Calculated properties

Task: estimate the TM result for the (10-11) AlB2-type CrB2 surface (P6/mmm, No. 191) (7.7 Å thick).
Answer: electronic density of states near the Fermi level (within about 0.2 eV) 0.525 states/eV per atom, spin polarization ratio near the Fermi energy -18.13 % and largest atomic spin magnetic moment 0.469 μ_B

Q: What does vdW-DF give for the (010) Y3Ru2Ge4 surface (C2/m, No. 12) (8.6 Å thick)?
A: The electronic density of states near the Fermi level (within about 0.2 eV) is 0.678 states/eV per atom.

Q: What does PBEsol give for the (0001) NbCo2Ni surface (R-3m, No. 166) (18.5 Å thick)?
A: The electronic density of states near the Fermi level (within about 0.2 eV) is 0.872 states/eV per atom, the spin polarization ratio near the Fermi energy is -39.32 % and the largest atomic spin magnetic moment is 0.860 μ_B.

Q: What does r2SCAN give for a (10-11)-oriented film of Mg2LaAs2 (about 10 Å thick, orientation given in the ordered crystal's axes, with bismuth in place of the outermost arsenic)?
A: The electronic density of states near the Fermi level (within about 0.2 eV) is 0.488 states/eV per atom.

Task: estimate the r2SCAN result for the (100) Pd3Bi surface (Pmma, No. 51) (21.1 Å thick).
Answer: electronic density of states near the Fermi level (within about 0.2 eV) 0.469 states/eV per atom

Task: estimate the PBEsol result for the (001) AuCu3Al2 surface (I4_1/amd, No. 141) (5.7 Å thick) (remark: doubtful).
Answer: electronic density of states near the Fermi level (within about 0.2 eV) 0.289 states/eV per atom

Task: estimate the PBEsol result for the (010) surface of TiRu6Si5 (Cmmm) (18.7 Å film).
Answer: electronic density of states near the Fermi level (within about 0.2 eV) 0.287 states/eV per atom

Q: What does r2SCAN+rVV10 give for the (11-20) surface of CoNi2InSb (P-6m2) (6.2 Å film)?
A: The electronic density of states near the Fermi level (within about 0.2 eV) is 0.816 states/eV per atom.

Task: estimate the r2SCAN+rVV10 result for the (110) Pt4Cu surface (I4/m, No. 87) (12.9 Å thick).
Answer: electronic density of states near the Fermi level (within about 0.2 eV) 1.214 states/eV per atom

Task: estimate the r2SCAN result for a (110)-oriented film of Fe5O8 (~10 Å thick, outermost O replaced by S).
Answer: electronic density of states near the Fermi level (within about 0.2 eV) 0.255 states/eV per atom, spin polarization ratio near the Fermi energy -84.49 % and largest atomic spin magnetic moment 3.985 μ_B

Q: What does TASK give for the (001) surface of Ta5Mo2 (C2/m) (21.5 Å film)?
A: The electronic density of states near the Fermi level (within about 0.2 eV) is 0.749 states/eV per atom.

Q: What does r2SCAN+SOC give for the (0001) Fe surface (R-3m, No. 166) (7.7 Å thick)?
A: The electronic density of states near the Fermi level (within about 0.2 eV) is 1.232 states/eV per atom, the largest atomic spin magnetic moment is 2.748 μ_B and the largest magnitude of the atomic orbital moment μL is 0.049 μ_B.

Q: What does HISS give for the (100) NbNiAs surface (Pnma, No. 62) (12.5 Å thick)?
A: The electronic density of states near the Fermi level (within about 0.2 eV) is 0.437 states/eV per atom.

Task: estimate the HSEsol+SOC result for the (010) PtAg surface (Pmmn, No. 59) (11.8 Å thick) (remark: doubtful: the cells may differ in a second way, such as a distortion that only some of them made, so their differences needn't come from the stated change).
Answer: electronic density of states near the Fermi level (within about 0.2 eV) 0.387 states/eV per atom

Task: estimate the r2SCAN result for the (010) TaNbN surface (P2_1/m, No. 11) (7.7 Å thick).
Answer: electronic density of states near the Fermi level (within about 0.2 eV) 0.580 states/eV per atom

Q: What does r2SCAN give for the (100) MgRh2Zn2 surface (P4/mbm, No. 127) (6.9 Å thick)?
A: The electronic density of states near the Fermi level (within about 0.2 eV) is 0.453 states/eV per atom.

Q: What does r2SCAN give for the (110) Ir4Co surface (I4/m, No. 87) (8.4 Å thick)?
A: The electronic density of states near the Fermi level (within about 0.2 eV) is 1.108 states/eV per atom, the spin polarization ratio near the Fermi energy is -27.88 % and the largest atomic spin magnetic moment is 1.882 μ_B.

Task: estimate the r2SCAN+SOC result for the (11-20) ZrNb3C3 surface (R3m, No. 160) (4.7 Å thick).
Answer: electronic density of states near the Fermi level (within about 0.2 eV) 0.629 states/eV per atom

Q: What does PBEsol give for a (010) film of CaMg5Sn6 (about 14 Å thick ({110} on the underlying tetragonal axes), with Li for the outermost Mg) (remark: doubtful)?
A: The electronic density of states near the Fermi level (within about 0.2 eV) is 0.357 states/eV per atom.

Task: estimate the r2SCAN+rVV10 result for Fe4Pd3Ni (C2/m, No. 12).
Answer: electronic density of states near the Fermi level (within about 0.2 eV) 0.677 states/eV per atom, spin polarization ratio near the Fermi energy -59.33 % and largest atomic spin magnetic moment 3.237 μ_B

Q: What does rev-vdW-DF2 give for the (110) ordered Mg0.8Zn0.2Rh surface (P4/mmm, No. 123) (8.7 Å thick)?
A: The electronic density of states near the Fermi level (within about 0.2 eV) is 0.848 states/eV per atom.

Task: estimate the LDA result for the (10-10) rhombohedral Po surface (12.4 Å thick).
Answer: electronic density of states near the Fermi level (within about 0.2 eV) 0.325 states/eV per atom

Q: What does HSE06 give for NbCoNiAl (F-43m, No. 216)?
A: The electronic density of states near the Fermi level (within about 0.2 eV) is 0.397 states/eV per atom, the spin polarization ratio near the Fermi energy is -5.05 % and the largest atomic spin magnetic moment is 1.801 μ_B.

Q: What does r2SCAN give for the (0001) CrPd3Cu3 surface (P6_3/m, No. 176) (6.6 Å thick) (remark: not the ground state)?
A: The electronic density of states near the Fermi level (within about 0.2 eV) is 0.660 states/eV per atom, the spin polarization ratio near the Fermi energy is 57.82 % and the largest atomic spin magnetic moment is 3.683 μ_B.